Computed values

## Co(0001) with an adatom, added Co atom (originally bonded to 3 Co) carrying 4 CO, 1.31 nm² cell
r2SCAN+rVV10 results
remark: a state may be metastable
number of bonds anchoring the cobalt atom to the surface that remain: 4